[r2SCAN+rVV10] clean Si(001)-2×1, band of the antisymmetric Si-H stretch of SiH2 bonded to Si (mixed with the Si-H stretch of SiH2 bonded to Ge and Si; one mode per cell) at the reacting site after the step Si2H6(g) → Si2H5* + H* (at the two atoms of one dimer (bare Si and bare Ge)), 2.4 nm² cell (remark: the product may have lower forms): mean bond length ⟨r⟩ of the stretching bonds = 1.484 Å, k∥ (Cartesian, interatomic, along the bond) = 16.8 eV/Å²
[DFT (PBEsol)] amorphous SiO2 surface carrying 4.1 × 10¹⁴ OH/cm², band of the Si-C stretch of CH3 bonded to Si (mixed with the motion of the slab's own bonds; one mode per cell) at the reacting site after the step O-H* + SiMe3Cl → O-SiMe3* + HCl, lateral cell size 1.5 nm² (remark: one small patch, and a learned potential made the glass; the product may have lower forms): mean bond length ⟨r⟩ of the stretching bonds = 1.861 Å
[DFT (PBEsol)] aminated monoclinic HfO2(001), with 3.8 bridging NH2 and 3.8 bridging OH per nm², band of the O-H stretch of hydrogen-bonded OH bonded to two Hf (4 modes per cell), 1.1 nm² cell: mean bond length ⟨r⟩ of the stretching bonds = 1.020 Å
[rev-vdW-DF2] hydroxylated α-Al2O3(0001) (15.3 bridging OH/nm²), band of the Mo-O stretch of O bonded to Al and Mo (mixed with the bend of OH bonded to Mo; one mode per cell) at the reacting site after the step O-MoF5* + H2O → O-MoF4(OH)* + HF (earlier: MoF6 binds at O-H and loses F as HF), lateral cell size 1.4 nm² (remark: the product may have lower forms): mean bond length ⟨r⟩ of the stretching bonds = 1.763 Å
[rev-vdW-DF2] β-Si3N4(0001) with 6.0 Si-H and 6.0 NH per nm², band of the N-H stretch of NH bonded to two Si (9 modes per cell), lateral cell size 1.5 nm²: mean bond length ⟨r⟩ of the stretching bonds = 1.022 Å
[rev-vdW-DF2] Ge(110) slab with H atoms on the remaining surface sites, band of the symmetric P-H stretch of PH2 bonded to Ge (one mode per cell) at the reacting site after the step PH3(g) → PH2* + H* (at two bonded surface atoms (bare Ge and bare Ge)), lateral cell size 1.4 nm² (remark: the product may have lower forms): mean bond length ⟨r⟩ of the stretching bonds = 1.434 Å